DFT results

gas-phase reaction NiCl2(NH3) → NiCl2 + NH3
functional: ωB97M-V//PBE0-D3(BJ)
remark: this method missed its lab check
Gibbs energy of reaction at 700 K and 1 bar: 37 kJ/mol